Simulation summary

With r2SCAN with HSE06 band edges, we obtain for a-ZrO2 covered by LaV (remark: a learned potential made the glass; doubtful) a Schottky barrier Φp of 4.35 eV. Calculations on Cu2CdSiSe4(010) deposited on CaUO4(01-12) with r2SCAN+rVV10 with HSE06 band edges yield a valence band lineup (Cu2CdSiSe4 measured from CaUO4) of 2.35 eV and a conduction band lineup (Cu2CdSiSe4 measured from CaUO4) of 0.339 eV. With r2SCAN+rVV10 with HSE06 band edges, we obtain for P-1 In4Sn3O12(01-1) on P42/mnm ZnF2(110) a valence band lineup (In4Sn3O12 measured from ZnF2) of 1.26 eV and a conduction band lineup (In4Sn3O12 measured from ZnF2) of -2.11 eV. Calculations on CaTiO3(001) deposited on LaFeO3(100) with r2SCAN+rVV10 with HSE06 band edges yield a valence band lineup (CaTiO3 measured from LaFeO3) of -1.03 eV and a conduction band lineup (CaTiO3 measured from LaFeO3) of -0.766 eV. Calculations on GaAs/AlGaAs (75% Al), pseudomorphic on GaAs(001) with HSE06 with spin–orbit coupling yield a conduction band lineup (Al0.75Ga0.25As measured from GaAs) of 0.223 eV, a valence band lineup (GaAs measured from Al0.75Ga0.25As) of 0.434 eV, a calculated energy gap of GaAs of 1.30 eV and a calculated energy gap of Al0.75Ga0.25As of 1.96 eV. Calculations on Co2Si(001) grown on Cu3Sn(100) with r2SCAN+rVV10 yield an interfacial work of separation of 2.98 J m-2, a smallest cross-interface atomic separation of 2.38 Å and a work function of Co2Si minus that of Cu3Sn of 0.0146 eV. With r2SCAN+rVV10, we obtain for Pmmn CuTe(001) on P-3m1 La2O3(0001) a smallest cross-interface atomic separation of 3.22 Å and an interface dipole of -0.0932 eV. With r2SCAN+rVV10 with HSE06 band edges, we obtain for MgI2 on GeI2 (remark: this method failed a lab check: barrier for holes) a valence band lineup (GeI2 measured from MgI2) of 0.503 eV. With DFT (r2SCAN), we obtain for Co2Ru3Ga3 [R3m] a cell volume per atom of 13.1 Å^3/atom. Calculations on cubic CdS(110) grown on Li3NbO4(110) with r2SCAN+rVV10 yield an interfacial work of separation of 0.539 J m-2, a smallest cross-interface atomic separation of 2.23 Å and an interface dipole of 0.843 eV. With r2SCAN+rVV10, we obtain for R-3m MgAl2Se4(0001) on P63/mmc MoSe2(0001) an interfacial work of separation of 0.250 J m-2, a smallest cross-interface atomic separation of 3.68 Å and an interface dipole of -0.111 eV. With r2SCAN+rVV10, we obtain for a Ru(0001)/Ta2O5(111) stack a metal–substrate distance of 1.91 Å. Calculations on Sc3SbTe2 [Immm] with r2SCAN+rVV10 yield a cell volume per atom of 25.2 Å^3/atom. Calculations on the Sb2Te2Se/WS2 vdW heterojunction with r2SCAN+rVV10 yield an interlayer binding energy of 15.9 meV/Å², a d_int of 3.53 Å and an interface dipole of -0.0353 eV. Calculations on Pm-3n W(100) on P63mc ZnO(10-10) with r2SCAN+rVV10 (remark: this method failed a lab check: work of separation) yield an interfacial work of separation of 2.90 J m-2. Calculations on MoNb on amorphous HfSiO4 with r2SCAN with HSE06 band edges (remark: a learned potential made the glass; doubtful) yield a Schottky barrier Φp of 4.76 eV. Calculations on ordered PbTe0.5Se0.5 [R-3m] with r2SCAN+rVV10 yield a bulk elastic modulus of 49 GPa. With r2SCAN+rVV10, we obtain for Fm-3m VH2(111) on 6H SiC(10-10) a smallest cross-interface atomic separation of 2.02 Å and an interface dipole of -0.218 eV. With r2SCAN+rVV10, we obtain for P63/mmc TiSe(10-10) on Pm-3m MgAg(100), fit 3 an interfacial work of separation of 1.22 J m-2, a smallest cross-interface atomic separation of 2.58 Å and a work function of TiSe minus that of MgAg of -0.229 eV. With r2SCAN+rVV10, we obtain for Pt3Sn(111) on Sr-ended SrSnO3(010) (orthorhombic perovskite structure) (remark: this method failed a lab check: a work of adhesion's change between two substrates) an interfacial work of separation of 1.16 J m-2, an adhesion work (no more than twice the surface energy of the metal) of 1.16 J m-2 and a Young–Dupré contact angle of 109 degrees. Calculations on Fm-3m SrS(100) on P21/c La2SiO5(010) with r2SCAN+rVV10 with HSE06 band edges yield a valence band lineup (SrS measured from La2SiO5) of 1.91 eV and a conduction band lineup (SrS measured from La2SiO5) of -0.920 eV. Calculations on La2Si2O7(011) deposited on MgGeN2(010) with r2SCAN+rVV10 with HSE06 band edges yield a valence band lineup (La2Si2O7 measured from MgGeN2) of -1.31 eV and a conduction band lineup (La2Si2O7 measured from MgGeN2) of 1.47 eV. With r2SCAN+rVV10, we obtain for RbYS2(0001) grown on Zn3Mo2O9(001) an interfacial work of separation of 0.301 J m-2, a smallest cross-interface atomic separation of 2.99 Å and an interface dipole of -3.28 eV. With DFT (r2SCAN), we obtain for the (331) face of D03 Fe3Ge (remark: perhaps lowered by a distortion) a surface energy of 1.67 J m-2.